LiHoS2 in P-42_1m, No. 113 was studied in full matrix elements in PBEsol, on HSE06's bands, where its electron mobility from full matrix elements equals 47 cm²/(V s). neodymium arsenate in P2_1/c, No. 14 was studied in r2SCAN+rVV10 (remark: 4f levels left out), where its calculated band gap equals 4.95 eV.